1. alpha-quartz silica (space group P3_221), nearest-neighbor Zr_Si–Ge_Si pair, charge -1, spin 1/2, about C1 symmetry, nucleus: O with 2 Si at 1.61 to 1.62 Å, 3.2 Å from the atom with the most spin: HSE06 (remark: a lower, rearranged state exists) principal component of A(¹⁷O) with the smallest absolute value -8.25 MHz, ¹⁷O A-tensor eigenvalue of intermediate magnitude -8.31 MHz, principal component of A(¹⁷O) with the largest absolute value -11.7 MHz, core contribution to the ¹⁷O Fermi contact term 0.55 MHz
2. A-type lanthanum oxide, Sn_La, charge 0, spin 1/2, about C3v symmetry, nucleus: O with 1 Sn at 2.09 Å and 3 La at 2.46 to 2.56 Å, 2.09 Å from the atom with the most spin, mean of 3 alike: HSE06 (remark: this charge is never the stable one) principal component of A(¹⁷O) with the smallest absolute value -48.9 MHz, ¹⁷O A-tensor eigenvalue of intermediate magnitude -49.4 MHz, principal component of A(¹⁷O) with the largest absolute value -105 MHz, core contribution to the ¹⁷O Fermi contact term 15.1 MHz
3. monoclinic HfO2 (space group P21/c), Nb on Hf's site next to Y on Hf's site, charge +1, spin 1/2, about C1 symmetry, nucleus: O with 3 Hf at 2.03 to 2.16 Å, 2.74 Å from the atom with the most spin: HSE06 principal component of A(¹⁷O) with the smallest absolute value -0.08 MHz, ¹⁷O A-tensor eigenvalue of intermediate magnitude 0.29 MHz, principal component of A(¹⁷O) with the largest absolute value -31.3 MHz, core contribution to the ¹⁷O Fermi contact term 8.80 MHz
4. bixbyite indium oxide, nearest-neighbor Zn_In–Mg_In pair, charge -1, spin 1/2, on the In site with 6 O at a mean 2.18 Å and the In site with 6 O at a mean 2.19 Å, about C1 symmetry, nucleus: O with 2 In at 2.17 to 2.26 Å and 1 Mg at 2.18 Å, with the most spin: HSE06 (remark: this charge is never the stable one) principal component of A(¹⁷O) with the smallest absolute value 78.3 MHz, ¹⁷O A-tensor eigenvalue of intermediate magnitude 80.1 MHz, principal component of A(¹⁷O) with the largest absolute value -300 MHz, core contribution to the ¹⁷O Fermi contact term 109 MHz
5. alpha-alumina, nearest-neighbor Ge_Al–Ga_Al pair, charge 0, spin 1/2, about C3 symmetry, nucleus: O with 4 Al at 1.84 to 1.99 Å, 4.19 Å from the atom with the most spin, mean of 3 alike: HSE06 (remark: this charge is never the stable one) principal component of A(¹⁷O) with the smallest absolute value -4.89 MHz, ¹⁷O A-tensor eigenvalue of intermediate magnitude -4.95 MHz, principal component of A(¹⁷O) with the largest absolute value -7.34 MHz, core contribution to the ¹⁷O Fermi contact term 0.47 MHz
6. alpha-quartz germanium dioxide (space group P3_121), Y_Ge, charge +1, spin 1, about C1 symmetry, nucleus: O with 1 Ge at 1.78 Å, with the most spin: HSE06 (remark: a lower, rearranged state exists; the ground state is unsure) principal component of A(¹⁷O) with the smallest absolute value 44.0 MHz, ¹⁷O A-tensor eigenvalue of intermediate magnitude 48.7 MHz, principal component of A(¹⁷O) with the largest absolute value -157 MHz, core contribution to the ¹⁷O Fermi contact term 59.9 MHz
7. β-gallium oxide (space group C2/m), Ta_Ga, charge +1, spin 1/2, on the Ga site with 6 O at a mean 2.00 Å, about Cs symmetry, nucleus: O with 4 Ga at 1.87 to 2.09 Å, 3.66 Å from the atom with the most spin, mean of 2 alike: HSE06 (remark: sensitive to the k-mesh) principal component of A(¹⁷O) with the smallest absolute value -4.71 MHz, ¹⁷O A-tensor eigenvalue of intermediate magnitude -5.04 MHz, principal component of A(¹⁷O) with the largest absolute value -6.80 MHz, core contribution to the ¹⁷O Fermi contact term 0.41 MHz
8. HfZrO4 (space group Pc), Al on Zr's site next to W on Hf's site, polar orthorhombic phase, Hf and Zr in alternate (001) planes, charge -3, spin 1, about C1 symmetry, nucleus: O with 1 Al at 1.83 Å, 1 W at 2.09 Å and 1 Zr at 2.12 Å, 2.09 Å from the atom with the most spin: HSE06 principal component of A(¹⁷O) with the smallest absolute value 3.79 MHz, ¹⁷O A-tensor eigenvalue of intermediate magnitude -4.26 MHz, principal component of A(¹⁷O) with the largest absolute value -13.9 MHz, core contribution to the ¹⁷O Fermi contact term 4.10 MHz
9. IGZO (space group P2/m), nearest-neighbor W_In–N_O pair, Ga and Zn ordered in rows, charge +1, spin 1/2, on the In site with 6 O at a mean 2.19 Å and the O site with 1 Ga and 3 In at a mean 2.15 Å, about Cs symmetry, nucleus: O with 1 Zn at 2.02 Å, 1 W at 2.05 Å and 2 In at 2.19 to 2.24 Å, 2.05 Å from the atom with the most spin, mean of 2 alike: HSE06 (remark: sensitive to the k-mesh) principal component of A(¹⁷O) with the smallest absolute value -1.31 MHz, ¹⁷O A-tensor eigenvalue of intermediate magnitude -4.08 MHz, principal component of A(¹⁷O) with the largest absolute value -15.9 MHz, core contribution to the ¹⁷O Fermi contact term 1.49 MHz
10. MgO (space group Fm-3m), Li on Mg's site next to N on O's site, charge -1, spin 1/2, about C4v symmetry, nucleus: O with 6 Mg at 2.07 to 2.13 Å, 3.01 Å from the atom with the most spin, mean of 4 alike: HSE06 principal component of A(¹⁷O) with the smallest absolute value 1.47 MHz, ¹⁷O A-tensor eigenvalue of intermediate magnitude 1.86 MHz, principal component of A(¹⁷O) with the largest absolute value 1.93 MHz, core contribution to the ¹⁷O Fermi contact term -0.14 MHz
11. monoclinic zirconia, nearest-neighbor Hf_Zr–C_O pair, charge +1, spin 1/2, on the O site with 3 Zr at a mean 2.09 Å, about C1 symmetry, nucleus: O with 1 C at 1.44 Å and 3 Zr at 2.23 to 2.24 Å, 1.44 Å from the atom with the most spin: HSE06 principal component of A(¹⁷O) with the smallest absolute value 1.21 MHz, ¹⁷O A-tensor eigenvalue of intermediate magnitude 3.01 MHz, principal component of A(¹⁷O) with the largest absolute value -34.5 MHz, core contribution to the ¹⁷O Fermi contact term 8.88 MHz
12. wurtzite ZnO (space group P63mc), Ir on Zn's site, charge 0, spin 3/2, about C3v symmetry, nucleus: O with 3 Zn at 1.96 to 1.97 Å and 1 Ir at 2.13 Å, 2.13 Å from the atom with the most spin: HSE06 principal component of A(¹⁷O) with the smallest absolute value -14.3 MHz, ¹⁷O A-tensor eigenvalue of intermediate magnitude -14.3 MHz, principal component of A(¹⁷O) with the largest absolute value -23.0 MHz, core contribution to the ¹⁷O Fermi contact term 5.01 MHz
13. zircon (ZrSiO4), nearest-neighbor H_i–La_Zr pair, charge +1, spin 1/2, about C1 symmetry, nucleus: O with 1 Si at 1.60 Å, 1 Zr at 2.19 Å and 1 La at 2.40 Å, 2.6 Å from the atom with the most spin: HSE06 (remark: this charge is never the stable one) principal component of A(¹⁷O) with the smallest absolute value 4.74 MHz, ¹⁷O A-tensor eigenvalue of intermediate magnitude 5.01 MHz, principal component of A(¹⁷O) with the largest absolute value -14.4 MHz, core contribution to the ¹⁷O Fermi contact term 5.21 MHz
14. tetragonal strontium titanate, Ni_Ti, charge -2, spin 1, about C4h symmetry, nucleus: O with 1 Ti at 1.82 Å, 1 Ni at 2.04 Å and 4 Sr at 2.70 to 2.76 Å, 2.04 Å from the atom with the most spin, mean of 6 alike: HSE06 (remark: some of the distortion may be the host's own) principal component of A(¹⁷O) with the smallest absolute value -21.0 MHz, ¹⁷O A-tensor eigenvalue of intermediate magnitude -21.0 MHz, principal component of A(¹⁷O) with the largest absolute value -32.0 MHz, core contribution to the ¹⁷O Fermi contact term 2.25 MHz
15. rutile titanium dioxide (space group P4_2/mnm), Y_Ti, charge 0, spin 1/2, about C1 symmetry, nucleus: O with 3 Ti at 1.95 to 1.99 Å, 2.73 Å from the atom with the most spin: HSE06 principal component of A(¹⁷O) with the smallest absolute value -1.76 MHz, ¹⁷O A-tensor eigenvalue of intermediate magnitude -2.03 MHz, principal component of A(¹⁷O) with the largest absolute value -16.3 MHz, core contribution to the ¹⁷O Fermi contact term 3.92 MHz